DFT results

monoclinic Al2ZnSr2 (C2/m) was studied in r2SCAN, where its states at the Fermi level per eV per atom of its element (Sr 4d) equals 0.57, its states at the Fermi level per eV per atom of its element (Zn 3d) equals 0.011 and its states at the Fermi level per eV per atom of its element (Al 3p) equals 0.70.
monoclinic K2NpO6 (C2/m) was studied in r2SCAN, where its mean electron mass equals 27.00 m_e.
monoclinic C13H11CuNO4 (Cc) was studied in r2SCAN+rVV10, where its effective density of valence states at 300 K equals 9.1e+20 per cm³, its distance to the next valence band of its spin equals 0.00 eV and its distance to the valence top of the other spin equals 0.10 eV.
Within r2SCAN, orthorhombic silver(III) fluoride (AgF3) (Pnma) is found to have a largest spin moment within a sphere of 0.59 μB, a mean spin splitting in the top 1 eV of filled states of 0.003 eV, a mean spin splitting in the bottom 1 eV of empty states of 0.003 eV and a best other order less best altermagnet of 36 meV per magnetic atom.
Within r2SCAN, Ni3Zn2Sn2 (R3m) is found to have a plasma frequency of 5.90 eV, a rms Fermi velocity of 6.48 ×10⁵ m/s, a resistivity times mean free path of 9.79 ×10⁻¹⁶ Ω m², a lowest plasma frequency of 5.22 eV, a highest plasma frequency of 6.21 eV and a resistivity times mean free path along best axis of 9.14 ×10⁻¹⁶ Ω m².
Within r2SCAN+U, tetragonal V2MnK2O7 (P-421m) is found to have a bulk modulus of 39 GPa.
Within r2SCAN, monoclinic Nb5C2 (C2/c) is found to have an energy of formation of -0.42 eV/atom.
Within r2SCAN, monoclinic Zn13Fe (C2/m) is found to have a permittivity at 633 nm (ε1) of -5.0 and a permittivity at 633 nm (ε2) of 44.